Calculated properties

transition-state theory on rev-vdW-DF2//r2SCAN+rVV10 predicts that SiH4 adsorbed on Si(110) covered by a monolayer of hydrogen (one atom bound to each uppermost Si) (1.25 nm² surface unit cell) (remark: not checked against measurements) has a log10 of the rate constant of molecular desorption in s⁻¹ (150 °C) of 12.9, a log10 of the rate constant of molecular desorption in s⁻¹ (250 °C) of 13.0, a log10 of the rate constant of molecular desorption in s⁻¹ (350 °C) of 13.1 and a log10 of the rate constant of molecular desorption in s⁻¹ (450 °C) of 13.1. TASK on r2SCAN+rVV10 geometries gives 2H-MoS2 (P63/mmc) with Nb on 4.17% of the Mo sites (7.7×10²⁰ cm⁻³) (bulk layered crystal, periodic array of neutral dopants, at the undoped r2SCAN+rVV10 lattice, no spin-orbit coupling) (remark: the same calculation in HSE06 missed its lab check; the band edge that is followed isn't the host's outermost in this method) a calculated change in the band gap on doping (between the host-like band edges) of -0.056 eV. r2SCAN+rVV10 gives an unsupported (010) nanosheet comprising 7 cationic layers of orthorhombic Pca21-Hf0.5Zr0.5O2 ([001] polar axis, Hf and Zr on alternating atomic planes, pristine surfaces) (remark: not checked against measurements) a polar displacement in the film's middle as a share of the bulk's (along the bulk's direction) of 102 %, a polar displacement of the cations relative to the anions in the film's middle (in-plane magnitude) of 0.295 Å and a polar displacement of the cations relative to the anions in the film's middle (out-of-plane magnitude) of 0.002 Å. r2SCAN ΔSCF predicts that an O atom (of a hydroxyl; neighbours In at 2.19 Å (which has 6 O), In at 2.21 Å (6 O), In at 2.44 Å (6 O); H at 0.966 Å; 0.97 Å from the defect) at interstitial H (charge +1; as a hydroxyl; nearest metals Zn at 2.3 Å, In at 2.6 Å, In at 2.7 Å, In at 2.7 Å and Zn at 3.0 Å) in amorphous In-Ga-Zn oxide (In:Ga:Zn = 5:1:3) (remark: a learned potential made the glass; without the cell's charged background, about 0.2 eV higher per unit of positive charge) has a core-level O 1s binding-energy shift (relative to its element's mean in the defect-free film) of 1.73 eV. harmonic transition-state theory on optB88-vdW//rev-vdW-DF2 predicts that the reaction Ru(acac)3* → Ru(CH3C(O)CHC(CH2)O)(acac)2* + H* on Ru(0001) precovered with 7.5 H per nm² (1.59 nm² cell, acac: acetylacetonate) (remark: the same calculation in rev-vdW-DF2 missed its lab check on clean surfaces' barriers; may be too fast, as any rise to the separated fragments isn't counted) has a log10 of the forward rate constant in s⁻¹ (200 °C) of 11.2, a log10 of the forward rate constant in s⁻¹ (300 °C) of 11.5 and a log10 of the forward rate constant in s⁻¹ (400 °C) of 11.7. DFT (r2SCAN) gives an In atom (bonded to 6 O; 3.64 Å from the defect) at interstitial H (charge -1; as a hydroxyl; nearest metals Zn at 2.2 Å, Zn at 2.3 Å, In at 2.5 Å, In at 2.6 Å and In at 2.6 Å) in amorphous In-Zn oxide (In:Zn = 1:3) (remark: not checked against measurements; a learned potential made the glass; it may ionize in a larger cell; metals trap two of the electrons, and in HSE06 such forms are almost never as stable as charge +1; includes a lasting rearrangement of the glass; without the cell's charged background, about 0.2 eV higher per unit of positive charge; with the core hole its sign may differ) an initial-state In 1s binding-energy shift (relative to its element's mean in the defect-free film) of -0.17 eV and an initial-state In 1s binding-energy shift (relative to the same atom without the defect) of -0.03 eV. scalar-relativistic r2SCAN gives a pair of neutral Zr and Hg atoms in vacuum (positive sign corresponds to δ+ on Hg, lowest electronic state obtained) a dipole moment (2.4 Å apart) of -0.80 D, a dipole moment (2.6 Å apart) of -0.64 D and a dipole moment (2.8 Å apart) of -0.57 D. r2SCAN+rVV10 gives free-standing pristine monolayer 1H-MoS2, at 2% biaxial tension a highest filled level relative to the vacuum of -6.02 eV and a lowest empty level relative to the vacuum of -4.72 eV. hybrid DFT (HSE06) gives the aluminum-nitrogen pair (AlIn–NO) in bixbyite diindium trioxide (lowest-energy configuration for each charge state) (remark: not checked against measurements) a relaxation volume (charge 0) of -9.4 Å³. r2SCAN (VASP) gives substitutional Se on the As sublattice at an anti-phase boundary on (110) in GaAs (gallium monoarsenide) [#216] (translated along the interface relative to the ideal geometry, total charge +1) (remark: not checked against measurements) a segregation energy (on the site nearest the fault plane, negative if bound) of 0.387 eV and a segregation energy (on the lowest site near the fault, negative if bound) of -0.042 eV. binary-encounter-Bethe (BEB) theory on Hartree-Fock orbitals with an ωB97M-V threshold predicts that gaseous GaBr3(C2H4) (name: tribromo(ethylene)gallium) (remark: not checked against measurements) has a total electron-impact ionization cross section at 12 eV of 0.651 Å², a total electron-impact ionization cross section at 15 eV of 3.46 Å², a total electron-impact ionization cross section at 20 eV of 8.08 Å², a total electron-impact ionization cross section at 30 eV of 13.9 Å², a total electron-impact ionization cross section at 50 eV of 18.3 Å² and a total electron-impact ionization cross section at 70 eV of 18.9 Å². ωB97M-V//ωB97X-D3(BJ) predicts that the gas-phase dissociative ionization e⁻ + W(O)H2 → W(O)H + H⁺ + 2 e⁻ (remark: not checked against measurements) has a thermochemical threshold energy at 0 K of 16.80 eV. r2SCAN-D4//ωB97X-D3(BJ) gives the dissociation of gaseous IrF3(OH) into IrF3 and OH (remark: not checked against measurements) a bond dissociation energy at 0 K of 3.58 eV. B2GP-PLYP-D3(BJ)//ωB97X-D3(BJ) predicts that the dissociation of gaseous ZnH(SiH3) into ZnH and SiH3 (remark: not checked against measurements) has a bond dissociation energy at 0 K of 2.89 eV. DFT (r2SCAN) gives an O atom (bonded to 3 In and 1 Zn; 3.97 Å from the defect) at interstitial H (charge -1; as a hydroxyl; nearest metals Ga at 2.4 Å, Zn at 2.5 Å, Zn at 2.5 Å, In at 2.5 Å and Zn at 2.6 Å) in amorphous In-Ga-Zn oxide (In:Ga:Zn = 2:1:3) (remark: such values missed their lab check; a learned potential made the glass; it may ionize in a larger cell; metals trap two of the electrons, and in HSE06 such forms are almost never as stable as charge +1; includes a lasting rearrangement of the glass) a quadrupole coupling C_Q of ¹⁷O of 1.93 MHz and a field-gradient asymmetry η of 0.61. DFT (PBEsol) predicts that Cu2LiGe [#225] (geometry optimized at the r²SCAN level) has a mean Fermi velocity of 11.0 ×10⁵ m/s.